Computed values

r2SCAN+rVV10 predicts that InGa2AlO6 (P-1) has a volume of 10.9 A^3/atom.